crystal & space group & system & method & a [Å] & unit cell dimension b [Å] & unit-cell edge length c [Å] & ⟨d_NN⟩ (dopant site, 3-fold coordination) [Å] & relative variation of the volume per atom [%] \\
\hline
Sr3Al2Si2 & C2/m & Ge substituting for Al, 1 in 10 & DFT-r2SCAN & 6.404 & 19.14 & 4.189 & 2.526 & -0.755 \\